Simulation summary

2H-tungsten disulfide, C-vacancy pair (CS–VW), 2H polytype, experimental lattice parameters, 0 charge state, C1-symmetric
functional: r²SCAN
mean distance from C to 3 S neighbours (for the defect's C): 1.798 Å
net spin moment: 0 μB